DFT results

## CaAl2O4 (space group P21/m), Ta substituting for Ca, 1 in 4
r2SCAN meta-GGA results
net spin moment of the cell: 1 μB
largest spin moment on one atom: 0.622 μB

## PbCGe2Si6 (space group Cm)
SOGGA results
energy of mixing from CGeSi3 and PbGeSi3 in the Imm2 structure: 58.32 meV/atom

## BaCaO2 (space group P4/mmm, #123)
rigid-ion Morse (force field) results
shear modulus (Hill average): 38.38 GPa
Young's modulus (Hill average): 97.63 GPa
energy of mixing from BaO and CaO in the Fm-3m structure: 187.1 meV/atom
Poisson's ratio (Hill average): 0.272
longitudinal speed of sound in a polycrystal: 4.963 km/s
transverse speed of sound in a polycrystal: 2.777 km/s

## Li2TaNbO6 (space group Pmm2, #25), substitutional F on the O site (F_O) (next to 1 Nb), 1-in-18 replacement
SevenNet-l3i5 (machine-learned potential) results
substitution energy: -0.90 eV

## Nb2AlC MAX phase (space group P63/mmc, #194), substitutional F on the C site (F_C), 1-in-8 replacement
PBEsol+DMFT results
largest lasting moment of a d shell in the paramagnet: 0.083 μB
largest instantaneous moment of a d shell: 1.709 μB

## SrCo2Ga2 (space group I4/mmm, #139)
r2SCAN meta-GGA results
density of states within about 0.2 eV of the Fermi level: 0.348 states/eV per atom

## AlBiS2 (space group R-3m, #166), (11-20) surface plane, 5.2 Å slab
r²SCAN+SOC results
remark: doubtful: it includes the strain energy of another functional's geometry
surface energy: 0.48 J/m²

## cobalt(II) fluorosulfate (space group P-3, #147)
r2SCAN meta-GGA results
remark: doubtful
hole mass (harmonic mean over directions): 7.201 m_e

## Ag5ZnIn (space group P4/mmm, #123)
DFT-LDA results
density of states within about 0.4 eV of the Fermi level: 0.335 states/eV per atom

## CdAt2 (space group R-3m, #166), isolated sheet, 3L
rVV10 results
cleavage energy: 0.31 J/m²

## Be3CdS4 (space group P-43m)
HSE06 hybrid DFT results
volume: 16.8 Å³ per atom

## Cs2KIrF6 (space group Fm-3m, #225), substitutional Pb on the Ir site (Pb_Ir), 1-in-4 replacement
rMS-RPBEl results
net spin moment of the cell: 1 μB
largest spin moment on one atom: 0.391 μB

## V3Cr2W3 (space group Fmmm)
MACE-MPA-0 (machine-learned potential) results
formation energy: -0.02 eV per atom

## TaNbW2S8 (space group P-6m2, #187), neutral missing Ta atom (V_Ta), 48-atom cell, μi = μi(pure element)
r2SCAN meta-GGA results
remark: doubtful: it includes the strain energy of another functional's geometry
formation energy: 5.64 eV

## CsRu2AsP (space group Cmcm)
r2SCAN meta-GGA results
mean distance from P to its 4 nearest neighbours: 2.279 Å

## ZrS (space group I41md), Bi substituting for Zr, 1 in 18
optB86b-vdW results
remark: doubtful: it includes the strain energy of another functional's geometry
substitution energy: 4.48 eV